compound & symmetry & functional & ΔEf [eV/atom] \\
\hline
vanadium(II) fluoride & Pmn2_1 & r2SCAN+U & -3.0 \\
HfSi2O6 & C2/c & r²SCAN & -3.3 \\
Y4ON3 & Pm-3m & r²SCAN & -2.3 \\
Nd3MoCr2B12 & C2/m & r²SCAN & -0.6 \\
CdGa4ON4 & R3m & r²SCAN & -0.7 \\
Zn2SnSiN4 & I-4 & HSE & -0.4 \\
SrC3F & P-3m1 & r²SCAN & -1.3 \\
Cs2PbGe & P-42c & r²SCAN & -0.4 \\
vanadium pentasulfide & Fdd2 & r²SCAN & -0.6 \\
CsHgSbTe3 & P2_1/m & r²SCAN & -0.5 \\
ZrNb2SbTe6 & I4/mmm & r2SCAN+rVV10 & -0.6 \\
Ag5Ta3F20 & Cmm2 & HSE & -2.6 \\
NaSiN & R3m & HSE06+D3 & -0.6 \\
TlHoSe2 & R-3m & r2SCAN+rVV10 & -1.6 \\
BaAl2Ge2 & I4/mmm & GGA-PBEsol & -0.4 \\
Pa2Fe3Co & Cm & r²SCAN & 0.0 \\